DFT results

At the DFT (r2SCAN) level, rhombohedral F$_{12}$Lu$_3$Sb in R3, #146 shows a formation energy of -3.8 eV/atom.
According to hybrid DFT (HSE06), SrAgP in P63/mmc has a calculated least direct gap of 0.88 eV, a density of 5.35 g/cm³ and an energy above competing phases of -65 meV/atom.
According to r2SCAN+rVV10, triclinic F$_4$NbO$_2$V in P1, #1 has a largest atomic moment of 1.42 μB, a magnetisation of 0.00 T and a lead of parallel spins over the best other order of -7 meV per magnetic atom.
At the DFT (r2SCAN) level, cubic CsF$_6$PoRb in F$\bar{4}$3m, #216 shows a density of 4.61 g/cm³, an energy above competing phases of 84 meV/atom and a cohesive energy of 3.64 eV/atom.
At the DFT (PBE) level, vacancy-ordered double perovskite Cl$_6$Rb$_2$Te in Fm$\bar{3}$m, #225 shows a density of 2.88 g/cm³, an energy above competing phases of -72 meV/atom and a cohesive energy of 2.72 eV/atom. When it is measured, the density is 3.146 g/cm³.
At the HSE06+D3 level, tetragonal GeHgS$_4$Tl$_2$ in I$\bar{4}$2m, #121 shows a calculated band gap of 1.4 eV.
According to DFT (r2SCAN), rhombohedral K$_2$La$_2$Se$_5$U in R$\bar{3}$m, #166 has a formation energy of -2.0 eV/atom.
At the RPBE level, Li3BN2 in P21/c (compare: elements) shows a band gap in RPBE of 3.35 eV.
At the r2SCAN+rVV10 level, cubic Cs$_6$I$_2$O in Fm$\bar{3}$m, #225 shows a formation energy of -1.1 eV/atom.
At the r2SCAN+U+rVV10 level, rhombohedral Mn$_2$O$_4$Sr in R$\bar{3}$m, #166 (remark: the magnetic order is undecided) shows a magnetic moment of 0.0 μB/atom.
At the hybrid DFT (HSE06) level, trigonal Ba$_3$Cd$_2$Cu$_2$Sb$_4$ in P$\bar{3}$m1, #164 shows a calculated band gap of 0.6 eV.
At the DFT (PBE) level, hexagonal O$_3$Re in P6$_3$22, #182 shows a formation energy of -1.6 eV/atom. Experiment gives O3Re (Pm-3m) a formation enthalpy of -589.1 kJ/mol (298 K).
According to rev-vdW-DF2, tetragonal AgAuBr$_4$ in I4/mcm, #140 has a density of 6.34 g/cm³ and an energy above competing phases of 69 meV/atom.
According to hybrid DFT (HSE06), orthorhombic Br$_4$FV in Fmm2, #42 has a calculated band gap of 1.5 eV.
At the r2SCAN+rVV10 level, rhombohedral B$_2$Be$_2$CaO$_6$ in R$\bar{3}$, #148 shows a volume of 11 Å³/atom.
According to r2SCAN+rVV10, triclinic CuF$_2$MnO in P1, #1 has a formation energy of -1.9 eV/atom.